Computed values

When Pt2RhTa in P4/mmm, no. 123 is calculated with LDA, the electronic DOS in a window of about ±0.2 eV centered on the Fermi energy is 0.277 states/eV per atom and the mean carrier speed at the Fermi energy is 3.552 10⁵ m/s.
We ran PBEsol on HfCo2Sc in Fm-3m, no. 225 and found that its electronic DOS in a window of about ±0.2 eV centered on the Fermi energy is 0.615 states/eV per atom, its mean carrier speed at the Fermi energy is 4.117 10⁵ m/s, its spin polarisation near the Fermi level is 13.79 % and its highest spin moment of any atom is 0.659 μB.
When ZnPd4La in Cmmm, no. 65 (ε_biax = -3% in the (100) plane) is calculated with TM, the electronic DOS in a window of about ±0.2 eV centered on the Fermi energy is 0.372 states/eV per atom, the E(ε) − E(0) is 25.63 meV per atom and the average in-plane stress (tensile positive) is -7.501 GPa.
We ran TM on CuBaAs2 in Cmcm, no. 63 (ε_biax = -1% in the (001) plane) and found that its electronic DOS in a window of about ±0.2 eV centered on the Fermi energy is 0.338 states/eV per atom.
When CuPd4La in Cmmm, no. 65 is calculated with PBEsol, the electronic DOS in a window of about ±0.2 eV centered on the Fermi energy is 0.508 states/eV per atom, the G_VRH is 51.44 GPa, the Young's modulus E in the Hill approximation is 137.9 GPa, the ħω_p (directional average) is 3.999 eV, the direction-averaged ρλ is 15.11 10⁻¹⁶ Ω m² and the isotropic Poisson ratio (VRH) is 0.340.
We ran optB86b-vdW on In2Pt3Ti in P4/mmm, no. 123 and found that its electronic DOS in a window of about ±0.2 eV centered on the Fermi energy is 0.372 states/eV per atom.
We ran r2SCAN on W2GaP in P4mm and found that its electronic DOS in a window of about ±0.2 eV centered on the Fermi energy is 0.245 states/eV per atom and its mean carrier speed at the Fermi energy is 3.936 10⁵ m/s.
When PtSrSi2 in R-3m, no. 166 is calculated with HISS, the electronic DOS in a window of about ±0.2 eV centered on the Fermi energy is 0.238 states/eV per atom and the mean carrier speed at the Fermi energy is 8.570 10⁵ m/s.